First-principles data

Compound & Symmetry & Functional & Atomic volume [Å³ per atom] \\
\hline
ReAlSi & I4mm & hybrid DFT (HSE06) & 13.4 \\